formula	space group	method	mean atomic volume [Å³/atom]
tetragonal Hf₂Pt₉In intermetallic	P4/mmm	r2SCAN meta-GGA	16
monoclinic TiZrS₂Se₂	C2/m	r²SCAN+D3(BJ)	22